Computed values

* perovskite CaTiO3 with 1 Ti replaced by Nb and 1 O by N in a supercell of 8 formula units, most favorable arrangement found, cell and ions relaxed, space group P1, referred to pseudo-cubic axes a ≤ b ≤ c: PBEsol (remark: the same calculation in PBEsol on the r2SCAN+rVV10 structure missed its lab check) optical permittivity along a 6.17, optical permittivity along b 6.17, optical permittivity along c 6.46
* TiO2 in the rutile structure with Al on 2 of the Ti sites and 1 O site left vacant in 16 formula units, epitaxial (101) film at a biaxial strain of -2%, most stable of the arrangements tested, P1 structure, in the ideal rutile frame: PBEsol (remark: the same calculation in PBEsol on the r2SCAN+rVV10 structure missed its lab check; the rutile cell can't hold a distortion that may lower it; for one orientation of the dopants) optical permittivity along a 6.33, optical permittivity along b 6.27, optical permittivity along c 7.64